GGA-PBEsol predicts that La4Sc2O9 (space group P-3m1) (remark: doubtful: the cell is unstable against strain in DFT) has a stiffness matrix element C11 of 162.4 GPa, a stiffness matrix element C12 of 191.9 GPa, a stiffness matrix element C13 of 95.35 GPa, a stiffness matrix element C33 of 151.3 GPa and a stiffness matrix element C44 of 60.27 GPa. PET-MAD-S 1.6 (machine-learned potential) predicts that Pd3Cu2Ge (space group Cmmm) (-1% uniaxial strain along [010]) (remark: without LO-TO splitting) has a highest phonon wavenumber at q = 0 (without LO–TO splitting) of 212 1/cm. GGA-PBEsol predicts that CsRbLi2S2 (space group P4mm) has a direction-averaged hole mass mh (harmonic mean) of 1.072 mₑ, a Hill shear modulus of 14.90 GPa, a VRH-averaged elastic modulus E of 36.79 GPa, a stiffness matrix element C11 of 49.81 GPa and a stiffness matrix element C12 of 11.38 GPa. r²SCAN gives MgSnN2 (space group I-42d) (+2% uniaxial strain along [100], other dimensions held) a mean NN distance of 2.092 Å, a minimum distance from N to its nearest neighbors of 2.085 Å and a longest center-to-vertex distance in the N coordination polyhedron of 2.111 Å. LDA predicts that Mg2ZrS2O2 (space group Cm) has a cell volume per atom of 17 Å³ per atom. HSE predicts that Ti6IrBi (space group Pm-3) (+1% biaxial strain in the (001) plane) has an average DOS within approximately ±0.2 eV of the Fermi level of 0.435 states/eV per atom, a strain energy of 2.919 meV atom⁻¹ and a mean in-plane stress σ∥ (positive = tensile) of 2.777 GPa. HSE gives ScYN2 (space group Pmm2) a calculated Eg^dir of 0.962 eV. r²SCAN predicts that BeZn4S5 (space group I-4m2) (+2.4% biaxial strain in the (001) plane, other dimensions held) has a mean NN distance of 2.313 Å, a minimum distance from Be to its nearest neighbors of 2.214 Å and a longest center-to-vertex distance in the Be coordination polyhedron of 2.214 Å. rSCAN predicts that CaAlIn5 (space group P4/mmm) has an average DOS within approximately ±0.2 eV of the Fermi level of 0.339 states/eV per atom. r²SCAN gives LaCo2PbSi (space group I4mm) a cell volume per atom of 19 Å³ per atom. HSE gives In7N3As3Sb (space group Imm2) (-2.4% uniaxial strain along [001]) an average DOS within approximately ±0.4 eV of the Fermi level of 0.076 states/eV per atom, a strain energy of 1.363 meV atom⁻¹ and a uniaxial normal stress (compression negative) of -0.680 GPa. GAM predicts that LiRh2Al (space group Fm-3m) has a cell volume per atom of 13 Å³ per atom. GGA-PBEsol gives CaSn2S3 (space group P-3m1) a cell volume per atom of 24 Å³ per atom. PBEsol+DMFT gives AlNiP (space group P-6m2) a largest long-lived d-shell local moment in the paramagnetic state of 0.017 Bohr magnetons, a largest unscreened (instantaneous) d-shell local moment of 0.966 Bohr magnetons and a mass enhancement m*/m of 1.091. GGA-PBEsol gives Zr2PdSb3 (space group P-4m2) (-1.5% biaxial strain in the (001) plane) a lowest ω_opt(Γ) (< 0 if imaginary) of 68.97 1/cm. GGA-PBEsol gives C16 Zr2Ni (space group I4/mcm) (+0.75% uniaxial strain along [110]) a lowest ω_opt(Γ) (< 0 if imaginary) of 124.8 1/cm.